First-principles data

Q: What does PBEsol on HSE06 geometries give for the Hf_Al–Zn_Al center in wurtzite AlN (P6₃mc) (charge -1, spin 1/2, about Cs symmetry, nucleus: N with 3 Al at 1.87 to 1.89 Å and 1 Hf at 2.13 Å, 2.13 Å from the atom with the most spin) (remark: rough, as it's sensitive to the k-mesh)?
A: The isotropic part of the nitrogen-14 hyperfine tensor is 9.07 MHz and the axial part b of the ¹⁴N hyperfine interaction (A∥ = a_iso + 2b) is 1.04 MHz.

Task: estimate the DD-PBE0 on HSE06 geometries result for Ca on Ga's site next to In on Ga's site in wurtzite GaN (P63mc) (charge 0, spin 1/2, about C1 symmetry, nucleus: N with 4 Ga at 1.92 to 1.96 Å, 2.88 Å from the atom with the most spin).
Answer: isotropic part of the nitrogen-14 hyperfine tensor 3.42 MHz, axial part b of the ¹⁴N hyperfine interaction (A∥ = a_iso + 2b) 3.64 MHz, ¹⁴N quadrupole coupling constant e²qQ/h 0.27 MHz and spin-up minus spin-down electron count in the atom's Voronoi cell 0.065 electrons

Q: What does r2SCAN on HSE06 geometries give for Mg on B's site next to a vacancy of N in h-BN (P63/mmc) (at the measured lattice, charge -1, spin 1/2, about Cs symmetry, nucleus: N with 3 B at 1.44 to 1.45 Å, 3.28 Å from the atom with the most spin, mean of 2 alike) (remark: in a test radical the isotropic part was over 25% off the all-electron value)?
A: The isotropic part of the nitrogen-14 hyperfine tensor is 1.99 MHz and the axial part b of the ¹⁴N hyperfine interaction (A∥ = a_iso + 2b) is 0.48 MHz.